Simulation summary

bare amorphous InGaZnO4, surface O atom (bonded to Ga and In, and to O of the adsorbate; 2.3 Å below the adsorbate-free surface's top heavy atom) beside adsorbed atomic O, coverage 0.86 per nm² by r2SCAN+rVV10 (remark: one small patch, and a learned potential made the glass; a bond of the surface opens) => d_O-Ga 1.96 Å, d_O-In 2.33 Å, bond distance r(O–O) to the adsorbate 1.49 Å